Simulation summary

1. C12H18O2 (P-1, triclinic): r2SCAN+rVV10 electrons per atom (filled shells, C 2p) 2.9, band centre from the valence band top (filled shells, C 2p) -4.62 eV, electrons per atom (filled shells, H 1s) 0.7, band centre from the valence band top (filled shells, H 1s) -4.82 eV, electrons per atom (filled shells, O 2p) 4.6, band centre from the valence band top (filled shells, O 2p) -3.41 eV